Computed values

compound  system  theory  remark  result
low-density amorphous InGaZnO$_4$ (5.53 g/cm³)  In atom (bonded to 6 O at 2.05 to 2.34 Å), non-defective cell, melt-quench realization 5  r2SCAN  such values missed their lab check, which had only other elements; a learned potential made the glass  quadrupole coupling C_Q of ¹¹⁵In 142 MHz; field-gradient asymmetry η 0.57
In-Ga-Zn oxide (amorphous, 5:1:3 metal atomic ratio)  In atom (bonded to 6 O at 2.06 to 2.29 Å), non-defective cell, melt-quench realization 4  LAK on r²SCAN geometries  such values missed their lab check, which had only other elements; a learned potential made the glass; the sign means little, as η is near 1  quadrupole coupling C_Q of ¹¹⁵In -176 MHz